the In$_{2}$AlBSb$_{4}$ (0 1 0) surface (Cm) (t$_{film}$ = 4.3 Å) was studied in HSE (remark: doubtful: it includes the strain energy of another functional's geometry), where its surface energy γ equals 0.3 J/m2.
Within HISS+SOC, the NbNi (1 1 0) surface (P4/mmm) (t$_{film}$ = 9.6 Å) (remark: doubtful: it includes the strain energy of another functional's geometry) is found to have a surface energy γ of 2.4 J/m2.
the Co$_{2}$NiCu$_{3}$ (11$\bar{2}$0) surface (P3m1) (t$_{film}$ = 3.7 Å) was studied in vdW-DF-cx (remark: doubtful: it includes the strain energy of another functional's geometry), where its surface energy γ equals 2.7 J/m2.
the MoRuAl$_{4}$ (1 0 0) surface (Cmmm) (t$_{film}$ = 6.8 Å) was studied in GGA-PBEsol, where its surface energy γ equals 1.8 J/m2.
the ScPb$_{2}$BiO$_{6}$ (0 1 0) surface (P2$_{1}$/c) (t$_{film}$ = 11.7 Å) was studied in r²SCAN, where its surface energy γ equals 1.0 J/m2.
Within r2SCAN+SOC, the MgPtAs (1 1 0) surface (F$\bar{4}$3m) (t$_{film}$ = 10.7 Å) (remark: doubtful: it includes the strain energy of another functional's geometry) is found to have a surface energy γ of 0.9 J/m2.
Within r2SCAN+SOC, the (110) surface of LiBi (P4/mmm) (11.8 Å film) (remark: doubtful: it includes the strain energy of another functional's geometry) is found to have a surface energy γ of 0.3 J/m2.
the HfNbSn (1 0 0) surface (I4/mmm) (t$_{film}$ = 8.0 Å) was studied in r2SCAN+SOC (remark: doubtful: it includes the strain energy of another functional's geometry), where its surface energy γ equals 2.1 J/m2.
Within PET-MAD-S 1.6+D3(BJ) (machine-learned potential), the (110) surface of CaYIr (F-43m) (16.6 Å film) is found to have a surface energy γ of 1.1 J/m2.
Within r2SCAN+D3(BJ), the Hf$_{2}$Au$_{3}$ (1 0 1) surface (P4/nmm) (t$_{film}$ = 10.2 Å) is found to have a surface energy γ of 2.4 J/m2.
Within r²SCAN, the InAu$_{3}$Sn (1 0 0) surface (Pmmn) (t$_{film}$ = 7.4 Å) is found to have a surface energy γ of 0.6 J/m2.
the Ca$_{3}$Mg$_{4}$ (10$\bar{1}$0) surface (P6$_{3}$/m) (t$_{film}$ = 8.1 Å) was studied in r2SCAN+D3(BJ), where its surface energy γ equals 0.7 J/m2.